Calculated properties

Within MACE-MPA-0 (machine-learned potential), Ba2GaSnAs (P21/m) is found to have a compression modulus of 23 GPa.